Computed values

r2SCAN run on Bi3CmRu4O14 (R-3m) finished: N_6s(EF) of Bi in states/(eV·Bi atom) = 0.027, N_6p(EF) of Bi in states/(eV·Bi atom) = 0.067, Cm 6d partial density of states at the Fermi level per eV per Cm atom = 0.021, Cm 5f partial density of states at the Fermi level per eV per Cm atom = 0.012, N_4d(EF) of Ru in states/(eV·Ru atom) = 0.95, N_2p(EF) of O in states/(eV·O atom) = 0.10
r2SCAN run on Fe5Ge (Cmmm) finished: N_3d(EF) of Fe in states/(eV·Fe atom) = 0.52, N_4s(EF) of Ge in states/(eV·Ge atom) = 0.046, N_4p(EF) of Ge in states/(eV·Ge atom) = 0.24
r2SCAN run on DyRu2P2 (I4/mmm) finished: N_5d(EF) of Dy in states/(eV·Dy atom) = 0.42, N_4d(EF) of Ru in states/(eV·Ru atom) = 0.46, N_3p(EF) of P in states/(eV·P atom) = 0.13
r2SCAN run on Au7Zn2Ga2 (Imm2) finished: N_5d(EF) of Au in states/(eV·Au atom) = 0.084, N_3d(EF) of Zn in states/(eV·Zn atom) = 0.007, N_4s(EF) of Ga in states/(eV·Ga atom) = 0.15, N_4p(EF) of Ga in states/(eV·Ga atom) = 0.37
r2SCAN run on Sr5SnSi2 (I4/mcm) finished: N_4d(EF) of Sr in states/(eV·Sr atom) = 0.11, N_5s(EF) of Sn in states/(eV·Sn atom) = 0.002, N_5p(EF) of Sn in states/(eV·Sn atom) = 0.044, N_3p(EF) of Si in states/(eV·Si atom) = 0.24
r2SCAN run on LaAu3Si2 (C2/m) finished: N_5d(EF) of La in states/(eV·La atom) = 0.46, N_4f(EF) of La in states/(eV·La atom) = 0.085, N_5d(EF) of Au in states/(eV·Au atom) = 0.11, N_3p(EF) of Si in states/(eV·Si atom) = 0.38
r2SCAN run on Mg2Cu4Au3 (C2/m) finished: N_3d(EF) of Cu in states/(eV·Cu atom) = 0.078, N_5d(EF) of Au in states/(eV·Au atom) = 0.057
r2SCAN+rVV10 run on La4BiSbTe2 (P2/m) finished: N_5d(EF) of La in states/(eV·La atom) = 0.66, N_4f(EF) of La in states/(eV·La atom) = 0.13, N_6s(EF) of Bi in states/(eV·Bi atom) = 0.002, N_6p(EF) of Bi in states/(eV·Bi atom) = 0.094, N_5s(EF) of Sb in states/(eV·Sb atom) = 0.002, N_5p(EF) of Sb in states/(eV·Sb atom) = 0.078
r2SCAN run on Y2ZrPd5Al2 (P4/mbm) finished: N_4d(EF) of Y in states/(eV·Y atom) = 0.75, N_4d(EF) of Zr in states/(eV·Zr atom) = 0.90, N_4d(EF) of Pd in states/(eV·Pd atom) = 0.23, N_3p(EF) of Al in states/(eV·Al atom) = 0.44
r2SCAN run on Mg3Rh4As (I4/mmm) finished: N_4d(EF) of Rh in states/(eV·Rh atom) = 0.29, N_4s(EF) of As in states/(eV·As atom) = 0.019, N_4p(EF) of As in states/(eV·As atom) = 0.14
r2SCAN run on Ca2Pt3Ge4 (Cmce) finished: N_3d(EF) of Ca in states/(eV·Ca atom) = 0.30, N_5d(EF) of Pt in states/(eV·Pt atom) = 0.32, N_4s(EF) of Ge in states/(eV·Ge atom) = 0.063, N_4p(EF) of Ge in states/(eV·Ge atom) = 0.37
r2SCAN run on Ca2Pt4Si3As (P-4m2) finished: N_3d(EF) of Ca in states/(eV·Ca atom) = 0.33, N_5d(EF) of Pt in states/(eV·Pt atom) = 0.30, N_3p(EF) of Si in states/(eV·Si atom) = 0.47, N_4s(EF) of As in states/(eV·As atom) = 0.061, N_4p(EF) of As in states/(eV·As atom) = 0.21